DFT results

cubic LaSn<sub>3</sub>(110)/tetragonal CdGeAs<sub>2</sub>(110) was studied in r2SCAN+rVV10 with HSE06 band edges (remark: this method failed a lab check: a barrier's change between two metals on one substrate), where its n-type barrier height equals 0.12 eV and its p-type barrier height equals 0.33 eV.